According to LAK, In3AlAs4 (space group Amm2, No. 38) (remark: doubtful: it includes the strain energy of another functional's geometry) has an energy of formation of -0.45 eV per atom.
According to rMS-RPBEl, Co2PdNi (space group P-6m2, No. 187) (remark: doubtful: it includes the strain energy of another functional's geometry) has an energy of formation of 0.08 eV per atom.
According to r2SCAN, Mg3PtAu2 (space group P4/mmm, No. 123) has an energy of formation of -0.70 eV per atom.
At the MACE-MPA-0+D3(BJ) (machine-learned potential) level, Be2GeSiP4 (space group I-4, No. 82) shows an energy of formation of -0.33 eV per atom.
According to SevenNet-0 (machine-learned potential), CrTi2ZrN4 (space group R3m, No. 160) has an energy of formation of -1.36 eV per atom.
At the HSE06 level, Ti5NbAl2C4 (space group P-3m1, No. 164) shows an energy of formation of -0.91 eV per atom.
At the PET-OMAD-S (machine-learned potential) level, Ba4Ca3MgGe4 (space group Pm, No. 6) shows an energy of formation of -0.58 eV per atom.
According to r2SCAN, Fe2CoNi5 (space group Cmmm, No. 65) has an energy of formation of -0.12 eV per atom.